First-principles data

When MnCoSb2 (space group P-3m1) is calculated with r²SCAN, the largest local moment is 3.80 Bohr magnetons, the net magnetization is 0.67 T, the modulus of the electron spin polarization P(EF) is 41 % and the magnetic energy difference ΔE = E_other − EFM (lowest-energy other order) is 51 meV per magnetic atom. When La2Tm3Ru2 (space group C2/c) is calculated with r²SCAN (remark: 4f moments left out), the magnetic moment per atom is 0.00 μB per atom. We ran r2SCAN+rVV10 on Na2Zr6C5 (space group #164) and found that its calculated energy band gap is 0.00 eV. When Ni5Ge2Bi (space group #194) is calculated with r2SCAN+rVV10, the calculated energy band gap is 0.00 eV.